First-principles data

According to r2SCAN with HSE06 band edges, antisite bismuth on the vanadium sublattice (Bi_V) in tetragonal scheelite bismuth vanadate (at the chemical potential limit most favorable to the defect) (remark: further charges may be stable) has a formation energy with the Fermi level at midgap of 1.93 eV.
At the r2SCAN with HSE06 band edges level, scandium substituting for magnesium (ScMg) in MgO (magnesium oxide) (space group Fm-3m) (at the chemical potential limit most favorable to the defect) (remark: further charges may be stable) shows a formation energy with the Fermi level at midgap of -0.93 eV.
At the r2SCAN with HSE06 band edges level, silicon substituting for aluminum (SiAl) in topaz-type Al2GeO4F2 (at the chemical potential limit most favorable to the defect) shows a formation energy with the Fermi level at midgap of 0.78 eV.
According to r2SCAN with HSE06 band edges, chlorine substituting for oxygen (ClO) in CaSc2O4 (calcium scandate) (space group Fd-3m) (at the chemical potential limit most favorable to the defect) (remark: further charges may be stable) has a formation energy with the Fermi level at midgap of -0.64 eV.
At the r2SCAN with HSE06 band edges level, molybdenum substituting for vanadium (Mo_V) in GaVO4 (gallium vanadate) (space group C2/m) (at the chemical potential limit most favorable to the defect) (remark: further charges may be stable) shows a formation energy with the Fermi level at midgap of -0.68 eV.
At the r2SCAN with HSE06 band edges level, Al on Zn's site in Ba3SrZn2W2O12 (space group R3m) (site 3a at 0 0 0.12, in the growth that favours it most) (remark: further charges may be stable) shows a formation energy with the Fermi level at midgap of -0.75 eV.
According to r2SCAN with HSE06 band edges, iron substituting for gallium (FeGa) in tetragonal double perovskite Sr2GaSbO6 (at the chemical potential limit most favorable to the defect) has a formation energy with the Fermi level at midgap of 0.04 eV.
According to r2SCAN with HSE06 band edges, tungsten substituting for tantalum (WTa) in double perovskite strontium yttrium tantalate (at the chemical potential limit most favorable to the defect) (remark: further charges may be stable) has a formation energy with the Fermi level at midgap of -0.95 eV.
According to r2SCAN with HSE06 band edges, N on Si's site in MnAlSi (space group I4mm) (in the growth that favours it most) (remark: further charges may be stable) has a formation energy with the Fermi level at midgap of 5.69 eV.
According to r2SCAN with HSE06 band edges, a native gallium interstitial (Ga_i) in Ga2GeO5 (space group Cmcm) (at the chemical potential limit most favorable to the defect) has a formation energy with the Fermi level at midgap of -0.41 eV.
At the r2SCAN with HSE06 band edges level, O vacancy in wadsleyite (Mg2SiO4) (space group Imma) (site 4e at 0 0.25 0.78, in the growth that favours it most) (remark: further charges may be stable) shows a formation energy with the Fermi level at midgap of 1.79 eV.
At the r2SCAN with HSE06 band edges level, Mn on Zn's site in Zn2SeS (space group P3m1) (site 1b at 1/3 2/3 0.48, in the growth that favours it most) shows a formation energy with the Fermi level at midgap of 0.24 eV.
At the r2SCAN with HSE06 band edges level, iron substituting for niobium (FeNb) in strontium gallium niobium oxide Sr2GaNbO6 (space group I4/m) (at the chemical potential limit most favorable to the defect) (remark: further charges may be stable) shows a formation energy with the Fermi level at midgap of 0.12 eV.
According to r2SCAN with HSE06 band edges, oxygen substituting for fluorine (OF) in potassium yttrium fluoride KY3F10 (space group Fm-3m) (32f site at (0.39, 0.39, 0.39), most favorable growth conditions for the defect) has a formation energy with the Fermi level at midgap of 0.96 eV.
At the r2SCAN+rVV10 with HSE06 band edges level, selenium substituting for arsenic (SeAs) in Sr4SbAsO (space group I4mm) (at the chemical potential limit most favorable to the defect) (remark: further charges may be stable) shows a formation energy with the Fermi level at midgap of -0.19 eV.
According to r2SCAN with HSE06 band edges, europium substituting for barium (EuBa) in barium zinc oxide Ba2ZnO3 (space group C2/c) (8f site at (0.24, 0.1, 0.93), most favorable growth conditions for the defect) has a formation energy with the Fermi level at midgap of 0.48 eV.
At the r2SCAN+rVV10 with HSE06 band edges level, the hydrogen interstitial (H_i) in NbOF3 (niobium oxytrifluoride) (space group Cmcm) (at the chemical potential limit most favorable to the defect) shows a formation energy with the Fermi level at midgap of -1.04 eV.
According to r2SCAN with HSE06 band edges, praseodymium substituting for potassium (PrK) in potassium manganese chromium oxide K3MnCrO8 (space group R3m) (3a site (0, 0, 0), in equilibrium with the host's decomposition products) (remark: further charges may be stable) has a formation energy with the Fermi level at midgap of -0.87 eV.
At the r2SCAN with HSE06 band edges level, the hydrogen interstitial (H_i) in barium magnesium oxide BaMgO2 (space group Cmcm) (at the chemical potential limit most favorable to the defect) shows a formation energy with the Fermi level at midgap of 0.69 eV.
According to r2SCAN with HSE06 band edges, hafnium substituting for aluminum (HfAl) in YAG (YAG) (space group Ia-3d) (Wyck. 16a, frac. coords. 0 0 0, most defect-favoring growth limit) has a formation energy with the Fermi level at midgap of -1.10 eV.
According to r2SCAN with HSE06 band edges, Gd on Ga's site in β-Ga2O3 (space group C2/m) (site 4i at 0.34 0 0.19, in the growth that favours it most) has a formation energy with the Fermi level at midgap of 1.71 eV.
At the r2SCAN with HSE06 band edges level, lithium substituting for magnesium (LiMg) in dolomite calcium magnesium carbonate (space group R-3) (at the chemical potential limit most favorable to the defect) (remark: further charges may be stable) shows a formation energy with the Fermi level at midgap of -0.58 eV.
According to r2SCAN with HSE06 band edges, chlorine substituting for oxygen (ClO) in strontium indium oxide Sr2In2O5 (space group C2/m) (Wyck. 2a, frac. coords. 0 0 0, most defect-favoring growth limit) (remark: further charges may be stable) has a formation energy with the Fermi level at midgap of 1.07 eV.
At the r2SCAN with HSE06 band edges level, niobium substituting for titanium (NbTi) in ordered BaHf0.5Ti0.5O3 (space group P4mm) (at the chemical potential limit most favorable to the defect) (remark: further charges may be stable) shows a formation energy with the Fermi level at midgap of -1.18 eV.